Relaxed structures from a DFT study of InAlP2 (P-4m2) with Zn on 12.5% of the Al sites (1.4×10²¹ cm⁻³); ordered alloy, periodic array of neutral dopants, at the undoped r2SCAN lattice

They can include metastable forms, forms that only their symmetry keeps from distorting, and reference structures, such as a clean host or a free molecule. Many lattices were held, and may come from another functional.

A doped cell (Al7In8ZnP16), relaxed in r2SCAN on the undoped crystal's lattice:
{"group": "I-42m", "cell": {"a": 11.36, "c": 11.388}, "sites": [["Al", "2b", 0, 0, 0.5], ["Al", "4c", 0, 0.5, 0], ["Al", "8i", 0.2499, 0.2499, 0.5015], ["In", "16j", 0.0015, 0.2493, 0.2488], ["P", "8i", 0.1244, 0.1244, 0.6147], ["P", "8i", 0.1255, 0.1255, 0.1129], ["P", "16j", 0.1248, 0.3749, 0.8865], ["Zn", "2a", 0, 0, 0]]}
